With r2SCAN+rVV10, we obtain for A15 Nb₃Au(100) with a β-W(100) overlayer a W_sep of 6.57 J m⁻², a closest atomic contact across the interface of 2.50 angstrom and a work function difference (W minus Nb₃Au) of 1.04 eV.
With r2SCAN+rVV10 with HSE06 band edges, we obtain for the fcc Au(100)/cubic GaN(100) interface (remark: this method failed a lab check: a barrier's change between two metals on one substrate) a ΦBn of 1.02 eV and a ΦBp of 1.99 eV. In experiments on Au on GaN, the Schottky barrier for electrons is 0.84 eV (film, undoped n-type, grown on sapphire by HVPE, I-V). In experiments on Au on GaN (α), the Schottky barrier for holes is 0.57 eV (p-type).
With r2SCAN+rVV10, we obtain for Pt(111) on MgWO4(010) (wolframite structure) a separation between the metal and substrate slabs of 2.32 angstrom.
With r2SCAN+rVV10, we obtain for rhombohedral AlF₃(0001) with a cubic BaNbO₃(111) overlayer, lattice match 4 a closest atomic contact across the interface of 2.08 angstrom and an interfacial dipole of -1.50 eV.
With dielectric-dependent PBE0, we obtain for a-ZrO₂ deposited on 4H-SiC (remark: a learned potential made the glass) a calculated gate dielectric bandgap of 5.45 eV.
With r2SCAN+rVV10, we obtain for β-SiB₃(010) with an orthorhombic Zn₂SnO₄(100) [spinel (110)] overlayer a W_sep of 3.40 J m⁻², a closest atomic contact across the interface of 1.49 angstrom and an interfacial dipole of -1.08 eV.
With a dielectric-dependent hybrid+SOC, we obtain for β-Al0.25In0.5Ga1.25O3/β-Al0.75In0.25GaO3 on β-Al0.5In0.5GaO3(−201) (remark: this method failed a lab check: barrier for holes) a valence band discontinuity ΔEv (positive if higher in β-Al₀.₂₅In₀.₅Ga₁.₂₅O₃) of 0.242 eV.
Calculations on a TiN(110) contact to antimonene monolayer with r2SCAN+rVV10 with HSE06 band edges (remark: the sheet didn't stay whole; this method failed a lab check: a barrier's change between two contacts, against spectra) yield a ΦBn of 0.750 eV and a ΦBp of 0.719 eV.
With r2SCAN+rVV10, we obtain for hexagonal AlN(0001)A with a hexagonal Tm(0001) overlayer a closest atomic contact across the interface of 2.21 angstrom and an interfacial dipole of 0.346 eV.
With r2SCAN+rVV10 with HSE06 band edges, we obtain for cubic Ge(111) on top of cubic RuSi(100) a valence band discontinuity ΔEv (positive if higher in Ge) of 0.0941 eV and a conduction band discontinuity ΔEc (positive if higher in Ge) of 0.0687 eV.
With dielectric-dependent PBE0, we obtain for a-Si₀.₆Al₀.₄N₁.₂ deposited on 4H-SiC (remark: a learned potential made the glass) a calculated gate dielectric bandgap of 4.33 eV.
Calculations on monolayer ZrSe2 on Nb2CS2 with r2SCAN+rVV10 with HSE06 band edges (remark: this method failed a lab check: a barrier's change between two contacts, against spectra) yield a ΦBn of 0.732 eV and a ΦBp of 0.310 eV.
With r2SCAN+rVV10, we obtain for hexagonal GaN(10-10) with a hexagonal Ta₂AlC(0001) overlayer (remark: this method failed a lab check: work of separation) a W_sep of 3.86 J m⁻².
With r2SCAN+rVV10 with HSE06 band edges, we obtain for cubic ZnS(111)A on top of orthorhombic BaSi₂O₅(100) a valence band discontinuity ΔEv (positive if higher in ZnS) of 2.26 eV and a conduction band discontinuity ΔEc (positive if higher in ZnS) of -1.02 eV.
With r2SCAN+rVV10, we obtain for the MgAl₂O₄(001)/Ta(110) interface (remark: this method failed a lab check: a work of adhesion's change between two substrates) a W_sep of 0.960 J m⁻², a work of adhesion (lesser of the work of separation and twice the metal surface energy) of 0.963 J m⁻² and an angle of contact of 132 °.
With r²SCAN, we obtain for LaReN2 [P4/mmm] a rigidity modulus of 113 GPa and a Young's modulus E of 285 GPa.